formula  symmetry  system  method  result
CrSi  P213  -  r2SCAN  mean density of states in a window of roughly ±0.2 eV centred on EF 0.966 states/eV per atom
wurtzite InN  P63mc  (11-20) face, 7.1 Å thick film  PBEsol  mean nearest-neighbour distance 2.099 Å; vertical distance between the film's topmost and bottommost nuclei 5.406 Å; minimum nearest-neighbour distance 2.064 Å